| formula | space group | functional | magnetic moment [μB per atom] |
|---|---|---|---|
| KAgS | Cmcm | DFT (r2SCAN) | 0.0 |